Calculated properties

[r2SCAN+D3] C40 tantalum disilicide (P6422): heat of formation = -0.5 eV per atom; vs observed: formation enthalpy -28.466 kcal/mol (298 K)